Computed values

Task: estimate the DFT-PBEsol result for Ni₂GeSi (P2₁/m, no. 11).
Answer: formation enthalpy -0.48 eV atom⁻¹

Task: estimate the DFT-r2SCAN result for BiNbTe₄ (P2₁/m, no. 11).
Answer: formation enthalpy -0.21 eV atom⁻¹

Q: What does PBE+D3(BJ) give for W₄S₇Se (P3m1, no. 156) (+2.4% (0001) biaxial strain, out-of-plane dimension fixed)?
A: The average nearest-neighbor distance is 2.436 Å, the minimum first-shell distance around W is 2.420 Å and the d_max from W to its first coordination shell is 2.535 Å.

Q: What does DFT-PBE give for MoPAs (Cm) (remark: doubtful: it includes the strain energy of another functional's geometry)?
A: The formation enthalpy is -0.36 eV atom⁻¹.

Q: What does DFT-r2SCAN give for Hf3NbO8 (Amm2) (+2.25% biaxial strain in the (001) plane) (remark: doubtful)?
A: The density of states within about 0.4 eV of the Fermi energy is 0.295 states/eV per atom.

Task: estimate the r2SCAN+rVV10 result for CoNiSi₄ (R3̄m, no. 166) ((0001) biaxial strain, ε = -1.6%).
Answer: density of states within about 0.4 eV of the Fermi energy 0.168 states/eV per atom

Q: What does DFT-r2SCAN give for AgCuCoSn (F4̄3m, no. 216) (at 5 GPa)?
A: The density of states within about 0.2 eV of the Fermi energy is 0.283 states/eV per atom, the ⟨v_F⟩ is 7.883 10⁵ m/s and the spin polarization near E_F is -11.78 %.

Task: estimate the GFN1-xTB (tight binding) result for HfSi₃C₄ (P3m1, no. 156).
Answer: elastic stiffness c33 323.2 GPa, elastic stiffness c44 3.37 GPa and Voigt-Reuss-Hill Poisson ratio ν_VRH 0.390

Q: What does DFT-PBEsol give for Li₈HfO₆ (R3̄, no. 148) (at 6 GPa)?
A: The calculated energy gap is 5.59 eV.

Task: estimate the MACE-MPA-0+D3(BJ) (machine-learned potential) result for In8Se7S (Cm) (remark: without LO-TO splitting).
Answer: maximum zone-center phonon frequency (no LO-TO splitting) 264 cm-1

Task: estimate the HSE06@PBE result for MgHg3Sn2Se8 (C2).
Answer: calculated smallest direct gap 1.095 eV

Q: What does DFT-PBE give for Ag₂Ca₂SbAs (Pmm2, no. 25)?
A: The calculated energy gap is 0.00 eV.

Task: estimate the DFT-PBE result for SrCoSO2 (P4/mmm).
Answer: density of states within about 0.2 eV of the Fermi energy 0.754 states/eV per atom, spin polarization near E_F -67.23 % and maximum atom-resolved spin moment 1.812 μB

Task: estimate the HSE06@PBE result for Ge₂P₂Te₅ (P3̄m1, no. 164).
Answer: calculated energy gap 0.41 eV

Task: estimate the TASK result for KInS₂ (R3̄m, no. 166) (+1.5% (0001) biaxial strain, out-of-plane dimension fixed).
Answer: harmonic average of the effective mass of holes over crystal directions 0.773 m_0

Task: estimate the DFT-PBEsol result for V₂SnGe (Pmmm, no. 47).
Answer: cell volume per atom 15.7 Å³/atom

Task: estimate the DFT-PBEsol result for YSc (P6̄m2, no. 187) (uniaxially strained by +1.5% along [0001]).
Answer: mean lateral strain ε_lat -0.313 %

Task: estimate the DFT-HSE06 result for Pb₃HfTi₂O₉ (P4/mmm, no. 123) (remark: doubtful: the step to a band edge, which was taken from another method's bands, may not hold here).
Answer: calculated energy gap 2.99 eV

Q: What does PET-OMat-S (machine-learned potential) give for Ti2Ni2Cu2Al9 (P3m1) (+1.12% shear strain between [0001] and [11-20])?
A: The elastic strain energy is 0.321 meV atom⁻¹ and the shear component of the stress tensor is 0.622 GPa.

Task: estimate the DFT-PBEsol result for TiSiC₂ (P3m1, no. 156).
Answer: lattice parameter along the a axis 3.187 Å, c-axis lattice parameter 15.85 Å, calculated density 3.572 g/cm3, average nearest-neighbor distance 1.937 Å, minimum first-shell distance around Ti 1.982 Å and d_max from Ti to its first coordination shell 2.070 Å

Task: estimate the revPBE result for AgAl₄ (P6̄m2, no. 187) ((112̄0) biaxial strain, ε = -1%).
Answer: density of states within about 0.2 eV of the Fermi energy 0.367 states/eV per atom

Task: estimate the PBE0@PBE result for PbZnS₂ (P6̄m2, no. 187) (at 1.5 GPa).
Answer: calculated smallest direct gap 2.341 eV

Q: What does MS2 give for NiCuAl2 (Imm2)?
A: The calculated energy gap is 0.00 eV.

Q: What does DFT-PBE give for Ru₂CoNi (P4/mmm, no. 123) (remark: doubtful)?
A: The ⟨v_F⟩ is 2.620 10⁵ m/s.